Simulation summary

## Si dangling bond (backed by three O) with P in place of the Si near the interface of nitrided SiO2 on Si(001), 5.9 Å from interface 1 on the amorphous SiO2 side
HSE results
remark: one site in one model; not checked against measurements
passivation reaction energy (negative if exothermic) exchanging atoms with black P and Si (Fermi level at mid-gap of Si): 0.84 eV

## P≡Si3 in place of •Si≡Si3 near the (001) Si/HfO2 interface, 0.6 Å into the silicon from its upper (001) interface with HfO2 (interface 1)
HISS results
remark: one site in one model; not checked against measurements
passivation reaction energy (negative if exothermic) exchanging atoms with black P and Si (Fermi level at mid-gap of Si): -1.40 eV